Calculated properties

GGA-PBE run on Ge3Si3N8 (Pm), -1.5% biaxial strain in the (100) plane finished: lattice constant a = 7.908 Å, lattice constant b = 2.969 Å, lattice constant c = 7.779 Å, density = 4.309 g/cm³, mean distance to the nearest neighbour = 1.762 Å, shortest distance from Ge to its first shell of neighbours = 1.810 Å
r²SCAN run on Ti2S3Se, sheet, -1% uniaxial strain along a shortest lattice vector finished: ionization potential = 6.29 eV
PET-OMat-S (machine-learned potential) run on RbNiFeAs2 (I-4m2) finished: elastic constant C44 = 24.02 GPa
GGA-PBEsol run on Hf4N4Cl3Br, two-dimensional (2D) nanosheet (remark: doubtful) finished: ionization potential = 6.17 eV
SCAN run on Hf2ZrSiO8 (P2), lattice fixed to that of Hf2ZrTiO8 finished: mean electron mass = 1.05 electron masses
GGA-PBEsol run on Pb3ZrTi2O9 (Pm), biaxially strained by +2.4% in the (001) plane finished: hole mass (harmonic mean over directions) = 0.572 m_e, energy relative to the unstrained cell = 8.440 meV/atom, mean in-plane stress, positive in tension = 4.455 GPa
RPBE run on 21R-carborundum, biaxially strained by -1% in the (0001) plane finished: mean electron mass = 0.51 electron masses [experimental value: unstrained SiC (phase not stated): electron mass = 0.6 m_e]
GGA-PBE run on Sn3PtS8, two-dimensional (2D) nanosheet finished: electron affinity = 4.90 eV